Simulation summary

| crystal | symmetry | method | formation energy per atom [eV atom⁻¹] |
|---|---|---|---|
| LaSc2Si3 | P4/mmm | PET-OMat-S (machine-learned potential) | -0.52 |
| SrNa2SiS3Se | Cm | PBEsol | -1.28 |